Simulation summary

| formula | system | method | remark | r(Mg_attacked–O_leaving) [Å] | interatomic distance from the attacked Mg center to the Cl of the reacting molecule [Å] | distance between the Cl of the molecule and the transferred H [Å] | separation between the departing oxygen and the hydrogen being transferred [Å] |
|---|---|---|---|---|---|---|---|
| amorphous MgSiO3 | reaction Mg-O + HCl → Mg-Cl + H-O of one molecule with one Mg-O bond, at one 1.88 Å bond picked for a low product, with the attacked Mg bonded to 4 O, and the leaving O to 1 Si and 2 Mg at angles of 118° and 119° to the bond, in the product | r²SCAN+rVV10 | a learned potential made the glass; other bonds change too; the molecule splits at another bond first; the attacked bond doesn't fully break | 2.09 | 2.43 | 4.22 | 0.98 |